Compound; Symmetry; System; Method; Remark; Result
BiMnNa; P4/nmm; neutral interstitial Mn (Mn_i), 24-atom cell; PBEsol; -; greatest distance moved by any host atom 1.095 Å
Cs2GeSe3; C2/m; neutral Ge vacancy (V_Ge), 36-atom cell; DD-r2SCANH; -; "calculated widest gap in the density of states around E_F 3.386 eV; calculated highest occupied to lowest unoccupied eigenvalue gap 3.386 eV"
Al5CoTaTi3; P4mm; -; PBEsol; without LO-TO splitting; ω_max(Γ) 369 1/cm
NaLiMn2Cl6; R3; -; LDA; -; V/N 19.9 Å³ per atom
InZnAu2Ba; I-4m2; (1 0 0) surface plane, 9.0 Å film; vdW-DF-cx; -; electron work function 2.97 eV
Ni2GaGeO6; R3; Fe substituting for Ga, 1 in 4; HSE06; doubtful: it includes the strain energy of another functional's geometry; energy of substitution 0.22 eV
La6As3TeSe2; P-1; neutral As vacancy (V_As) (site 2 of 2), 36-atom cell; r2SCAN+SOC; -; electronic density of states near the Fermi level (within about 0.4 eV) 0.474 states/eV per atom
β-InSe; -; Re dopant on a Se site, 25% Re; r2SCAN+rVV10; doubtful; "M_tot per cell 0.449 Bohr magnetons; largest atomic spin magnetic moment 0.114 Bohr magnetons"
Y2PdGa; P4/mmm; (110) surface, 9.9 Å film; r2SCAN; -; surface energy per unit area 1.12 J m⁻²
In3AlAsSb3; P3m1; S substituting for As, 1 in 4; AM05; doubtful: it includes the strain energy of another functional's geometry; energy of substitution 0.02 eV
WCo3Al2; P4/mmm; (101) surface, 10.5 Å film; optB88-vdW; doubtful: it includes the strain energy of another functional's geometry; surface energy per unit area 2.96 J m⁻²
AlZn7Sr2; C222; Ca incorporated on the Sr sublattice (Ca_Sr), 1 in 6; HSE03; -; electronic density of states near the Fermi level (within about 0.4 eV) 0.429 states/eV per atom
1T-SiTe2; P-3m1; Re substituting for Si, 1 in 9; r2SCAN+rVV10; -; electronic density of states near the Fermi level (within about 0.4 eV) 0.496 states/eV per atom
Pt2NbTaSi2; Pmn2_1; -; r2SCAN; -; "crystallographic density D_x 13.16 g/cc; average distance from each atom to its closest neighbor 2.478 Å; a-axis length 3.812 Å; b 6.452 Å; c-axis length 7.391 Å; mean bond length at the Nb site for 13-fold coordination 2.899 Å"
Ba2ThCu2S5; C2/m; neutral S-on-Cu antisite, 30-atom cell; r2SCAN; -; "M_tot per cell 1 Bohr magnetons; largest atomic spin magnetic moment 0.160 Bohr magnetons"
Co2RhRb2S4; Fmmm; -; PET-OMat-S (machine-learned potential); without LO-TO splitting; ω_max(Γ) 387 1/cm
MoScB2; Amm2; -; PBEsol; -; bulk modulus B 211 GPa
GaAg4Au; Amm2; Ge incorporated on the Ga sublattice (Ge_Ga), 1 in 6; PBEsol; -; energy of substitution 0.45 eV
Pd2ZrSr; P4/mmm; (1 1 0) surface plane, 4.8 Å film; mBEEF; -; electron work function 2.89 eV
Al7GaN8; Fmm2; neutral Al vacancy (V_Al) (site 3 of 4), 48-atom cell; r2SCAN; doubtful: the moment doesn't fit the electron count, so bands are partly filled on this k-mesh; "calculated widest gap in the density of states around E_F 3.254 eV; calculated highest occupied to lowest unoccupied eigenvalue gap 0.000 eV"
Fe4CoGe2; R-3m; -; HSE06; -; "electronic density of states near the Fermi level (within about 0.4 eV) 0.278 states/eV per atom; spin polarisation of the electronic states near the Fermi level -30.82 %; largest atomic spin magnetic moment 2.995 Bohr magnetons"
GeSb2Te4; R3m; Pt incorporated on the Ge sublattice (Pt_Ge), 1 in 4; rVV10; doubtful: the moment doesn't fit the electron count, so bands are partly filled on this k-mesh; "M_tot per cell 0.546 Bohr magnetons; largest atomic spin magnetic moment 0.117 Bohr magnetons"
GaLa2N3; C2/c; (0 0 1) surface plane, 17.8 Å film; HISS; -; CBM depth below vacuum 1.79 eV
CuTiGe; P63mc; (11-20) surface, 8.1 Å film; OFR2; -; electron work function 4.45 eV
InPdCa4; C2/c; (0 1 0) surface plane, 13.8 Å film; HSE06; -; electronic density of states near the Fermi level (within about 0.2 eV) 0.522 states/eV per atom
RuMgO4; -; (001)-oriented film, about 10 Å thick (on the ordered crystal's own axes); HSE06; doubtful; CBM depth below vacuum 6.24 eV
A15 V3Sn; Pm-3n; -; r2SCAN; -; electronic density of states near the Fermi level (within about 0.4 eV) 1.261 states/eV per atom
TaNb3Ni16Al4; P-43m; -; HSE06; -; calculated band gap 0.00 eV
FeMnMg6O8; P4/mmm; S incorporated on the O sublattice (S_O) (next to 6 Mg), 1 in 16; PBEsol+DMFT; -; "maximum dynamically screened moment of a d shell in the paramagnetic state 4.822 Bohr magnetons; largest unscreened (instantaneous) d-shell local moment 4.839 Bohr magnetons"
AuLa4Br5; C2/m; (0 1 0) surface plane, 4.1 Å film; HSEsol; doubtful: it includes the strain energy of another functional's geometry; surface energy per unit area 0.55 J m⁻²
Ag3GeS4; I-42m; neutral He interstitial, 32-atom cell; PBEsol; -; electronic density of states near the Fermi level (within about 0.4 eV) 0.494 states/eV per atom
Sn3Pt12Sc; P4/mmm; neutral H at an interstitial site (H_i), 32-atom cell; r2SCAN; -; greatest distance moved by any host atom 0.083 Å